Simulation summary

Formula  Symmetry  System  Theory  Remark  Result  experiment
Ag2HgSiS3Te  Cm  -  PBEsol  -  V/N 23 Å³/atom  -
Al8Rh2Fe  -  (001)-oriented slab, approximately 11 Å thick, indexed in the unit cell of the ordered structure  SCAN+rVV10  not the ground state; doubtful  electron spin polarization in an energy window around EF 4.56 %  -
AlY3Se2  -  (001)-oriented slab, approximately 13 Å thick, indexed in the unit cell of the ordered structure  LDA  -  WF 3.1 eV  -
CuKTe (11-20) surface  P63/mmc  t_film = 11.0 Å  mBEEF  doubtful: it includes the strain energy of another functional's geometry  specific surface energy 0.3 J/m^2  -
LaNbO4 (lanthanum niobate)  I41/a  -  HSE06  -  unit cell dimension a 5.394 Å; lattice parameter c 11.63 Å; theoretical density 5.805 g/cm³; nearest-neighbor distance averaged over all atoms 1.963 Å; minimum distance between any two atoms 1.855 Å  LaNbO4 (monoclinic, C2/c): density 5.906 g/cm³ (powder, X-ray density, XRD unit cell)
Al5Ni3Pt2 (101) surface  P4/mmm  t_film = 11.6 Å  BEEF-vdW  -  WF 4.5 eV  -
AlZr2Si2  -  (100)-oriented slab, film thickness ~8 Å, plane indexed on the ordered lattice, Ga replacing the outermost Al atoms  r²SCAN  -  density of electronic states g(E) within roughly 0.2 eV on either side of the Fermi level 0.487 states/eV per atom  -
Ga3AgAu4Ca2  P-4m2  -  N12  doubtful: it includes the strain energy of another functional's geometry  formation enthalpy -0.4 eV/atom  -
Cu2MgSiS2Se2  Fmm2  -  PET-OMat-S (machine-learned potential)  -  incompressibility 67 GPa  -
Mg3Ca4 (11-20) surface  R-3  t_film = 14.9 Å  HSEsol  -  WF 2.9 eV  -
YSc5P6  C2/m  -  N12  -  density of electronic states g(E) within roughly 0.4 eV on either side of the Fermi level 0.144 states/eV per atom  -
Ni4RhTa  F-43m  neutral Rh vacancy, 24-atom supercell, referenced to the pure elements  HSE06  doubtful: it includes the strain energy of another functional's geometry  formation enthalpy 2.7 eV  -